Calculated properties

When a missing carbon atom paired with substitutional chlorine on the carbon site in 4H-carborundum (h-site C next to h-site C, N↑ − N↓ equivalent to 1 μB with defect charge 0 and 0 μB with defect charge -1) is calculated with HISS (remark: this method missed its lab check), the transition level above valence band (0/-1) is 3.23 eV and the transition level below conduction band (0/-1) is 0.46 eV.

When an interstitial iridium atom in m-hafnium(IV) oxide (total magnetization (μB): 1 for q = +4, 0 for q = +3) is calculated with HISS (remark: an unsure charge correction; this method missed its lab check), the transition level above valence band (+4/+3) is 1.21 eV and the transition level below conduction band (+4/+3) is 5.37 eV.

We ran r2SCAN+rVV10 + SOC on a vacancy of W in free-standing monolayer WSSe (Janus 2H) (remark: such values missed their lab check) and found that its transition level above valence band (+1/0) is -0.28 eV, its transition level below conduction band (+1/0) is 1.86 eV, its transition level relative to the vacuum level (+1/0) is -5.70 eV, its transition level above valence band (0/-1) is 0.82 eV, its transition level below conduction band (0/-1) is 0.76 eV and its transition level relative to the vacuum level (0/-1) is -4.60 eV.

We ran HSE06 on an interstitial hydrogen atom in monoclinic ordered Hf₀.₅Zr₀.₅O₂ (Pc) (total magnetization (μB): 1 for q = 0, 0 for q = -1) (remark: one charge is never the lowest (negative U)) and found that its transition level above valence band (0/-1) is 2.76 eV and its transition level below conduction band (0/-1) is 2.85 eV.

When an interstitial chlorine atom paired with a single vacancy in diamond cubic elemental silicon (Fd3̄m) (total magnetization (μB): 1 for q = +2, 0 for q = +1) is calculated with HISS (remark: may be a broken-symmetry spin state; this method missed its lab check), the transition level above valence band (+2/+1) is 0.27 eV and the transition level below conduction band (+2/+1) is 1.15 eV.

When interstitial Ar in wurtzite AlN (P63mc) is calculated with G0W0 from r2SCAN + r2SCAN relaxation energies (remark: the carriers may be the host's own; a lower state may be missing; not converged with the cell's size; the host's gap may be too narrow; not checked against measurements), the transition level above valence band (+1/0) is 1.81 eV.

We ran dielectric-dependent range-separated hybrid r2SCAN on silicon atom replacing hafnium in a free-standing 1T-HfS₂ monolayer (remark: one charge is never the lowest in HSE06 (negative U); such values missed their lab check) and found that its transition level above valence band (+2/+1) is 0.80 eV, its transition level below conduction band (+2/+1) is 2.26 eV, its transition level relative to the vacuum level (+2/+1) is -6.70 eV, its transition level above valence band (+1/0) is 0.39 eV, its transition level below conduction band (+1/0) is 2.66 eV and its transition level relative to the vacuum level (+1/0) is -7.10 eV.

We ran r2SCAN+rVV10 + SOC on S_Mo in free-standing monolayer 2H-MoS₂ under 4% biaxial tensile strain (remark: such values missed their lab check) and found that its transition level above valence band (+1/0) is -0.38 eV, its transition level below conduction band (+1/0) is 1.26 eV, its transition level relative to the vacuum level (+1/0) is -6.28 eV, its transition level above valence band (0/-1) is 0.99 eV, its transition level below conduction band (0/-1) is -0.11 eV and its transition level relative to the vacuum level (0/-1) is -4.91 eV.